Crystal, Space group, Case, Theory, Remark, Static permittivity
NaHClF, Pmn21, -, DFT-r2SCAN, -, 5.2
YScCu2O2Te2, "P4mm, no. 99", using the YScCu2O2Se2 cell parameters, DFT-r2SCAN, -, 17.5
Rb2PdSe2, Immm, on the lattice of Cs2PdSe2, DFT-r2SCAN, -, 11.2
BaZnO2 (barium zincate), "Cmcm, no. 63", under biaxial strain of -1% in the (010) plane, DFT-r2SCAN, -, 16.5
Ca2LaAgF8, "I4/mmm, no. 139", -, r2SCAN+D4, -, 8.2
Ga2S2Te, "I41md, no. 109", "uniaxial ε_[100] = +3%, ε_⊥ = 0", DFT-PBEsol, -, 9.4
BaSr2O3, "Immm, no. 71", -, DFT-PBEsol, doubtful: two programs disagree under PBEsol, 34.1
In2GaAl3N6, "P3m1, no. 156", -, DFT-PBEsol, doubtful, 10.8